Calculated properties

With r2SCAN meta-GGA, we obtain for Cd₃Gd (P6₃/mmc, #194) a mean atoms-in-molecules (AIM) charge on Gd of 1.39 e and a mean atoms-in-molecules (AIM) charge on Cd of -0.46 e.
Calculations on IrGaLaO₆ (P-31c, #163) with r2SCAN meta-GGA yield a mean atoms-in-molecules (AIM) charge on La of 2.30 e, a mean atoms-in-molecules (AIM) charge on Ga of 2.00 e, a mean atoms-in-molecules (AIM) charge on Ir of 2.30 e and a mean atoms-in-molecules (AIM) charge on O of -1.10 e.
Calculations on Ga₃PdY₃ (C2/m, #12) with r2SCAN meta-GGA yield a mean atoms-in-molecules (AIM) charge on Y of 1.63 e, a mean atoms-in-molecules (AIM) charge on Pd of -1.37 e and a mean atoms-in-molecules (AIM) charge on Ga of -1.17 e.
With r2SCAN meta-GGA, we obtain for Zn₂CuY₃ (Cmmm, #65) a mean atoms-in-molecules (AIM) charge on Y of 1.49 e, a mean atoms-in-molecules (AIM) charge on Cu of -1.61 e and a mean atoms-in-molecules (AIM) charge on Zn of -1.43 e.
Calculations on TaF₅ (tantalum pentafluoride) (C2/c, #15) with r2SCAN+rVV10 yield a mean atoms-in-molecules (AIM) charge on Ta of 3.28 e and a mean atoms-in-molecules (AIM) charge on F of -0.66 e.
With r2SCAN meta-GGA, we obtain for GaCuRhCa₂ (Imm2, #44) a mean atoms-in-molecules (AIM) charge on Ca of 1.32 e, a mean atoms-in-molecules (AIM) charge on Rh of -1.48 e, a mean atoms-in-molecules (AIM) charge on Cu of -0.76 e and a mean atoms-in-molecules (AIM) charge on Ga of -0.41 e.
Calculations on Pu(SeO₃)₂ (plutonium(IV) selenite) (P2₁/c, #14) with r2SCAN+U yield a mean atoms-in-molecules (AIM) charge on Pu of 2.65 e, a mean atoms-in-molecules (AIM) charge on Se of 2.13 e and a mean atoms-in-molecules (AIM) charge on O of -1.15 e.
Calculations on RbCu4Cl7 (Pmn21) with r2SCAN+U+rVV10 yield a mean atoms-in-molecules (AIM) charge on Rb of 0.89 e, a mean atoms-in-molecules (AIM) charge on Cu of 0.81 e and a mean atoms-in-molecules (AIM) charge on Cl of -0.59 e.
Calculations on Zr4CAs2N (P-3m1) with r2SCAN meta-GGA yield a mean atoms-in-molecules (AIM) charge on Zr of 1.77 e, a mean atoms-in-molecules (AIM) charge on C of -2.17 e, a mean atoms-in-molecules (AIM) charge on As of -1.48 e and a mean atoms-in-molecules (AIM) charge on N of -1.96 e.
With r2SCAN+rVV10, we obtain for EuRbS₂ (R-3m, #166) a mean atoms-in-molecules (AIM) charge on Rb of 0.80 e, a mean atoms-in-molecules (AIM) charge on Eu of 1.77 e and a mean atoms-in-molecules (AIM) charge on S of -1.28 e.
With r2SCAN meta-GGA, we obtain for Ga₃RuNi₂Zr₃ (P-62m, #189) a mean atoms-in-molecules (AIM) charge on Zr of 1.54 e, a mean atoms-in-molecules (AIM) charge on Ni of -1.25 e, a mean atoms-in-molecules (AIM) charge on Ru of -1.09 e and a mean atoms-in-molecules (AIM) charge on Ga of -0.35 e.
With r2SCAN+U, we obtain for Cr₂(SO₄)₃ (chromic sulfate) (P2₁/c, #14) a mean atoms-in-molecules (AIM) charge on Cr of 2.04 e, a mean atoms-in-molecules (AIM) charge on S of 4.15 e and a mean atoms-in-molecules (AIM) charge on O of -1.38 e.
Calculations on CrGeTe₃ (chromium germanium telluride) (R-3, #148) with r2SCAN+rVV10 yield a mean atoms-in-molecules (AIM) charge on Cr of 1.01 e, a mean atoms-in-molecules (AIM) charge on Ge of 0.30 e and a mean atoms-in-molecules (AIM) charge on Te of -0.44 e.
Calculations on CrSbS (P2₁3, #198) with r2SCAN meta-GGA yield a mean atoms-in-molecules (AIM) charge on Cr of 1.04 e, a mean atoms-in-molecules (AIM) charge on Sb of -0.02 e and a mean atoms-in-molecules (AIM) charge on S of -1.02 e.
Calculations on RhNiCa₂O₆ (P2₁/c, #14) with r2SCAN+U yield a mean atoms-in-molecules (AIM) charge on Ca of 1.61 e, a mean atoms-in-molecules (AIM) charge on Ni of 1.40 e, a mean atoms-in-molecules (AIM) charge on Rh of 1.93 e and a mean atoms-in-molecules (AIM) charge on O of -1.09 e.
Calculations on ZnPt₄Ni₃ (I4/mmm, #139) with r2SCAN meta-GGA yield a mean atoms-in-molecules (AIM) charge on Ni of 0.42 e, a mean atoms-in-molecules (AIM) charge on Pt of -0.49 e and a mean atoms-in-molecules (AIM) charge on Zn of 0.69 e.
Calculations on SrV₃B₄O₁₂ (P1, #1) with r2SCAN+U yield a mean atoms-in-molecules (AIM) charge on Sr of 1.67 e, a mean atoms-in-molecules (AIM) charge on V of 2.12 e, a mean atoms-in-molecules (AIM) charge on B of 2.42 e and a mean atoms-in-molecules (AIM) charge on O of -1.48 e.
Calculations on ScMg₅S₆ (C2/m, #12) with r2SCAN meta-GGA yield a mean atoms-in-molecules (AIM) charge on Mg of 1.71 e, a mean atoms-in-molecules (AIM) charge on Sc of 1.57 e and a mean atoms-in-molecules (AIM) charge on S of -1.69 e.
With r2SCAN meta-GGA, we obtain for Mo₃V₂Ti₂ (R-3m, #166) a mean atoms-in-molecules (AIM) charge on Ti of 1.07 e, a mean atoms-in-molecules (AIM) charge on V of 0.32 e and a mean atoms-in-molecules (AIM) charge on Mo of -0.93 e.
Calculations on RhNi₁₄Ge (Amm2, #38) with r2SCAN meta-GGA yield a mean atoms-in-molecules (AIM) charge on Ni of 0.01 e, a mean atoms-in-molecules (AIM) charge on Rh of -0.41 e and a mean atoms-in-molecules (AIM) charge on Ge of 0.25 e.
With r2SCAN meta-GGA, we obtain for Pt₉RhV₂ (P4/mmm, #123) a mean atoms-in-molecules (AIM) charge on V of 1.42 e, a mean atoms-in-molecules (AIM) charge on Rh of 0.20 e and a mean atoms-in-molecules (AIM) charge on Pt of -0.34 e.
Calculations on NpY₃Na₃S₈ (R-3m, #166) with r2SCAN meta-GGA yield a mean atoms-in-molecules (AIM) charge on Na of 0.87 e, a mean atoms-in-molecules (AIM) charge on Y of 2.04 e, a mean atoms-in-molecules (AIM) charge on Np of 2.03 e and a mean atoms-in-molecules (AIM) charge on S of -1.34 e.
With r2SCAN meta-GGA, we obtain for Fe₁₇Gd₂N₃ (R-3m, #166) a mean atoms-in-molecules (AIM) charge on Gd of 1.64 e, a mean atoms-in-molecules (AIM) charge on Fe of 0.07 e and a mean atoms-in-molecules (AIM) charge on N of -1.51 e.
With r2SCAN+rVV10, we obtain for TaInSe₄ (C2/m, #12) a mean atoms-in-molecules (AIM) charge on In of 1.22 e, a mean atoms-in-molecules (AIM) charge on Ta of 1.96 e and a mean atoms-in-molecules (AIM) charge on Se of -0.80 e.